PBEsol gives monoclinic La₃Au₃Al₄Ga₂ (space group Cm) (+5.4% shear strain between [001] and [010]) a N(E) within ~0.4 eV of E_F of 0.518 states/eV per atom, a strain energy E_s of 5.536 meV atom⁻¹ and a shear stress of 1.495 GPa.
LDA gives trigonal Y₃As₂Bi (space group P3̄m1) (P3m1 order with 17% unlike pairs) (remark: doubtful: a label or description may not fit the structure that was computed) a N(E) within ~0.4 eV of E_F of 0.178 states/eV per atom.
PBEsol gives orthorhombic CaPdGa₄ (space group Cmcm) a N(E) within ~0.4 eV of E_F of 0.329 states/eV per atom.
AM05 gives monoclinic Ba₃Al₂GeSi (space group C2/c) a N(E) within ~0.4 eV of E_F of 0.519 states/eV per atom.
BLYP gives Pt5Ni3 (space group Cmmm) (spins ferromagnetic) a N(E) within ~0.4 eV of E_F of 1.455 states/eV per atom, a spin polarization near the Fermi level of -33.69 % and a largest on-site spin moment of 0.663 μ_B.
r2SCAN+D3(BJ)-ATM gives trigonal W₃VS₆Se₂ (space group P3m1) a N(E) within ~0.4 eV of E_F of 0.088 states/eV per atom, a spin polarization near the Fermi level of -49.37 % and a largest on-site spin moment of 0.895 μ_B.
r2SCAN gives orthorhombic Ag₂HgSnTe₄ (space group Amm2) a N(E) within ~0.4 eV of E_F of 0.297 states/eV per atom and a total energy with respect to the I4̄2m-ordered phase of 40.92 meV atom⁻¹.
vdW-DF3-opt1 predicts that orthorhombic CaCu₂O₃ (space group Pmmn) has a N(E) within ~0.4 eV of E_F of 0.283 states/eV per atom.